Computed values

| Compound | Case | Theory | Remark | Result |
|---|---|---|---|---|
| freestanding (-101)-oriented monoclinic HfO<sub>2</sub> (P21/c) thin film with a thickness of 16 cation layers | zero adsorbate coverage | r2SCAN+rVV10 | not checked against measurements | mean bond length in cation layer 7 (counted from the surface, mean of both faces) 2.125 Å; mean bond length in cation layer 8 (counted from the surface, mean of both faces) 2.125 Å |
| OH on bare C-type (bixbyite) In<sub>2</sub>O<sub>3</sub>(111) | undissociated, 0.56 molecules/nm² | r2SCAN+rVV10 | - | shortest bond from adsorbate O to surface In 2.23 Å; largest change in O-H bond length on adsorption -0.012 Å |
| bare buckled-dimer Ge(100), p(2×2) cell, following bromine adsorption to 12.5 × 10¹⁴ cm⁻² | A = 1.28 nm² per surface cell | r2SCAN+rVV10 | a rebuilt layer, which a real surface needn't reach | mean Bader charge before the modification (lifted surface Ge bonded to 2 Br of the added atoms) 0.07 e; mean Bader charge after the modification (lifted surface Ge bonded to 2 Br of the added atoms) 0.83 e; mean length of the intact back bonds to Ge before the modification (lifted surface Ge bonded to 2 Br of the added atoms) 2.531 Å; mean length of the intact back bonds to Ge after the modification (lifted surface Ge bonded to 2 Br of the added atoms) 2.529 Å |
| clean Cu(111) | full inhibitor layer of (dimethylamino)trimethylsilane (bound by SiMe3(NMe2) → SiC5H14N* + ½ H2), 1.48 nm² supercell, coverage of 2.7 molecules/nm² | r2SCAN+rVV10 | the full layer is unfavourable at 200 °C and 100 Pa; the full layer's count is a toss-up; this layer may not form | work function 3.09 eV |
| aluminum nitride | W interstitial (W<sub>i</sub>), neutral charge state | HSE | from a small supercell, whose images affect the defect strongly | distance from W to Al (the 4th to 6th nearest Al) 2.42 Å; stretching force constant between W and Al (the 4th to 6th nearest Al) 8.9 eV/Å² |
| CH<sub>3</sub>-terminated amorphous SiO<sub>2</sub> (4.1 Si-CH<sub>3</sub> nm⁻²) | C atom (in C11H20O2; bonded to 4 C; one of 2 alike) of reacted 2,2,6,6-tetramethyl-3,5-heptanedione (enol) (turned into C12H23O2 (with CH3 from the slab, on Si)), surface coverage 0.34 nm⁻² | r2SCAN ΔSCF on r2SCAN+rVV10 geometries | its lab check passed, but had no case like this; one small patch, and a learned potential made the glass; other products may be lower | core-level C 1s binding energy (from the vacuum level of the adsorbate-free surface, calibrated to one measured line) 289.74 eV |
| carbon substituted for silicon at the (101) twin boundary in MnP-structured NiSi | solute coverage of 1.98 nm⁻² | r²SCAN | a lower structure may exist | shortest C-Si distance 1.98 Å; shortest C-Ni distance 2.04 Å; Bader charge of the C solute -1.64 e; expansion normal to the boundary, relative to the clean one 0.00 Å |
| bare TiN(100) | ordered monolayer of the thiol C6H6S (R-SH → RS* + ½ H2, R = phenyl) | r2SCAN+rVV10 on rev-vdW-DF2 geometries | not checked against measurements; a small difference, which magnifies errors | reaction energy per added molecule (on going from 3.20 to 3.74 per nm², negative if favourable) -0.9 eV; reaction energy per added molecule (on going from 3.74 to 4.48 per nm², negative if favourable) -0.5 eV |
| Ru(0001): cyclo[CH(CH<sub>2</sub>CH<sub>3</sub>)CH<sub>2</sub>CH<sub>2</sub>CH<sub>2</sub>CH<sub>2</sub>CH<sub>2</sub>]* → cyclo[C(CH<sub>2</sub>CH<sub>3</sub>)CH<sub>2</sub>CH<sub>2</sub>CH<sub>2</sub>CH<sub>2</sub>CH<sub>2</sub>]* + H* | - | rev-vdW-DF2 | - | C-H distance in the transition state (breaking bond) 1.62 Å; magnitude of the transition state's imaginary frequency (rigid slab) 896 cm-1; net Bader charge on the adsorbate in the transition state -0.09 e; zero-point correction to the forward barrier -0.16 eV |
| amorphous phase of In-Ga-Zn-O with 1:3:2 cation stoichiometry | O atom (bonded to 2 Ga and 1 Zn; 3.65 Å from the defect) at interstitial H (charge -1; as a hydroxyl; nearest metals Ga at 2.4 Å, Ga at 2.5 Å, Ga at 2.5 Å, Ga at 2.7 Å and In at 3.3 Å) | LAK on r2SCAN geometries | such values missed their lab check; a learned potential made the glass; it may ionize in a larger cell; metals trap two of the electrons, and in HSE06 such forms are almost never as stable as charge +1 | quadrupole coupling C_Q of ¹⁷O 3.62 MHz |
| the reactant complex of the gas-phase reaction HfI4 + HOSiH2OSiH2OH → Hf(OSiH2OSiH2OH)I3 + HI | singlet; second reactant: a molecular model of a pair of neighbouring silanols; surface modeled: silica | ωB97X-D3(BJ) | - | entropy at 298 K and 1 bar relative to the separated reactants -206.3 J/(mol K); Hf-O distance (additional bond between the two reactants) 2.32 Å; Hf-O Mayer bond order (additional bond between the two reactants) 0.36; total Hirshfeld charge on the first reactant's atoms -0.26 e |
| amorphous InGaZnO4 of low density (5.24 g/cm³) | O atom (neighbours Ga at 1.89 Å (which has 4 O), Ga at 2.00 Å (3 O), In at 2.16 Å (5 O); 2.86 Å from the defect) at an O vacancy (charge 0; the missing O was bonded to 1 Ga and 2 Zn; nearest metals Ga at 1.4 Å, Zn at 1.6 Å, Zn at 2.4 Å, Zn at 3.2 Å and In at 3.5 Å) | HSE06 on r2SCAN geometries | such values missed their lab check; a learned potential made the glass; the sign means little, as η is near 1 | quadrupole coupling C_Q of ¹⁷O 6.33 MHz; field-gradient asymmetry η 0.89 |